Computed values

| formula | space group | system | theory | remark | maximum zone-center phonon frequency (no LO-TO splitting) [cm^-1] |
|---|---|---|---|---|---|
| Hf$_2$Ti$_2$Cd$_2$AlGa | Pmm2 | - | SevenNet-0 (machine-learned potential) | without LO-TO splitting | 295 |
| Y-Hg-Al compound YHg$_2$Al$_2$ | I4/mmm | - | PBEsol | without LO-TO splitting | 283 |
| zinc lead mercury selenide (ZnPbHg$_6$Se$_8$) | Pm | - | PET-OMat-S (machine-learned potential) | without LO-TO splitting | 175 |
| KLiAgAs | R3m | - | MACE-MPA-0 (machine-learned potential) | without LO-TO splitting | 339 |
| CaSF | C2/m | - | HSEsol+SOC | without LO-TO splitting | 566 |
| scandium tin telluride (Sc$_5$SnTe$_4$) | I4/m | - | PET-OMat-S (machine-learned potential) | without LO-TO splitting | 208 |
| Hf-Rh-In compound HfRhIn$_5$ | P4/mmm | - | PET-OMat-S (machine-learned potential) | without LO-TO splitting | 184 |
| indium aluminum phosphide (In$_3$Al$_2$P$_5$) | R3m | - | PBEsol | without LO-TO splitting | 448 |
| C8H10 | Pbca | -4.5% biaxial strain in the (100) plane, other dimensions held | HSE06+D3 | without LO-TO splitting | 3440 |
| In5Ga2PSb6 | R3m | - | PET-OMat-S (machine-learned potential) | without LO-TO splitting | 308 |
| Ta-Co compound TaCo$_2$ | Fd-3m | in the unit cell of PuCo$_2$ | MACE-MPA-0 (machine-learned potential) | without LO-TO splitting | 235 |
| Hf-Ir-Zn compound Hf$_4$IrZn$_3$ | Pmmm | - | HSE06 | without LO-TO splitting | 211 |